formula  case  theory  closest-contact distance between adsorbate W and surface C atoms not bonded to each other [Å]  largest Δd(W-F) on adsorption [Å]
WF₆ on pristine freestanding graphene  coverage 0.77 per nm², intact  r2SCAN+rVV10  4.01  0.013